DFT results

Crystal & Case & Theory & Remark & Bader atomic charge q(Zn) in the electronic ground state [e] & Bader charge on core-ionised Zn, counting the hole's positive charge [e] \\
\hline
amorphous InGaZnO4 with 6.9 OH groups/nm² & surface Zn atom (bonded to 4 O, and to Cl of the adsorbate; 3.4 Å below the adsorbate-free surface's top heavy atom) beside intact adsorbed SiCl4, at a coverage of 0.86/nm² & r²SCAN on r²SCAN+rVV10 geometries & one small patch, and a learned potential made the glass; the surface is metastable, as it has a lower form; at best metastable, as a reacted form is lower & 1.32 & 1.91 \\